Calculated properties

At the HSE06 on r2SCAN+rVV10 geometries level, an unsupported (100) nanosheet comprising 8 cationic layers of t-Hf₀.₅Zr₀.₅O₂ (P42/nmc) (indexed on a 3.6 × 3.6 × 5.2 Å cell, Hf and Zr in alternate planes, with 1 HF taken up on each face per 37 Å² cell) (remark: not checked against measurements) shows an energy of the crystal that it was cut from relative to the bulk monoclinic (P21/c) phase of 124.3 meV per cation.
At the r2SCAN+rVV10 level, an isolated HfO₂(101) slab of 6 cation layers cleaved from the bulk polar orthorhombic Pmn21 phase (indexed on a 3.4 × 5.1 × 3.8 Å cell, with 2 H2O taken up on each face per 26 Å² cell, faces named by its polarization as cut) (remark: not checked against measurements) shows an energy of the crystal that it was cut from relative to the bulk monoclinic (P21/c) phase of 109.9 meV per cation.